Calculated properties

The (001) face of CrPdAs in Pnma, #62 (film 3.8 angstroms in thickness) was studied in PBEsol+SOC, where its magnetic moment per atom equals 1.17 Bohr magnetons per atom.
Within r2SCAN, the (10-10) face of BaMnP<sub>2</sub>Se<sub>8</sub> in P-3, #147 (film 10.5 angstroms in thickness) is found to have a magnetic moment per atom of 0.25 Bohr magnetons per atom.
The (10-10) surface of MnNiSn in P63/mmc (11.2 Å film) was studied in PBEsol, where its magnetic moment per atom equals 1.16 Bohr magnetons per atom.
Within HSE06, TiCoRhAl in I-4m2, #119 is found to have a magnetic moment per atom of 0.25 Bohr magnetons per atom.
Within PBEsol, the (10-10) face of ZrCrGe in P-62m, #189 (film 11.7 angstroms in thickness) is found to have a magnetic moment per atom of 0.63 Bohr magnetons per atom.
Within r2SCAN+rVV10, the (110) face of post-perovskite NaCoF<sub>3</sub> (film 5.7 angstroms in thickness) is found to have a magnetic moment per atom of 0.60 Bohr magnetons per atom.
Within r2SCAN, a film with its surfaces parallel to the (110) planes of MgNbCo<sub>2</sub> (thickness ≈ 11 Å, Ga substituted for the outermost Mg) is found to have a magnetic moment per atom of 0.49 Bohr magnetons per atom.
The (100) face of MnAg<sub>3</sub>S<sub>4</sub> in I-42m, #121 (film 14.0 angstroms in thickness) was studied in LDA, where its magnetic moment per atom equals 0.25 Bohr magnetons per atom.
V<sub>2</sub>Ti<sub>2</sub>O<sub>7</sub> in C2/m, #12 was studied in PBEsol, where its magnetic moment per atom equals 0.36 Bohr magnetons per atom.
The (11-20) face of NaFeO<sub>6</sub>I in P312, #149 (film 10.0 angstroms in thickness) was studied in PBEsol, where its magnetic moment per atom equals 0.33 Bohr magnetons per atom.
Within PBEsol, KAgReCl<sub>6</sub> in P312, #149 is found to have a magnetic moment per atom of 0.33 Bohr magnetons per atom.
Within HISS, the (001) surface of MnTiF6 in Fm-3m (11.9 Å film) is found to have a magnetic moment per atom of 0.62 Bohr magnetons per atom.
The (110) face of CoPt<sub>4</sub>Pd in P4/mmm, #123 (film 3.8 angstroms in thickness) was studied in r2SCAN, where its magnetic moment per atom equals 0.71 Bohr magnetons per atom.
Cs<sub>4</sub>CrTe<sub>4</sub> in I-42m, #121 was studied in r2SCAN, where its magnetic moment per atom equals 0.22 Bohr magnetons per atom.
ordered ScZr<sub>0.25</sub>Ti<sub>0.75</sub>Co<sub>2</sub> in Pm-3m, #221 was studied in PBEsol (remark: doubtful), where its magnetic moment per atom equals 0.13 Bohr magnetons per atom.
Within HSEsol, ErTiSi in P4/nmm, #129 is found to have a magnetic moment per atom of 1.40 Bohr magnetons per atom.